First-principles data

Crystal	Space group	Case	Theory	Result
Ti3Mo3Ge2Si	P-62m	+2% strain along [0001], no Poisson relaxation	r²SCAN	mean distance to the closest neighbouring atom 2.571 Å; distance from germanium to the closest atom in its first coordination shell 2.629 Å; maximum first-shell bond length around germanium 2.745 Å
Sc3SiC	Pm-3m	-	r²SCAN	lowest q = 0 optical phonon frequency ν_opt (minus sign if imaginary) 178.2 cm^-1